Calculations on CsLaP4O12 in P2_1, No. 4 with r²SCAN + SOC yield a r2SCAN Eg w/ SOC of 5.98 eV.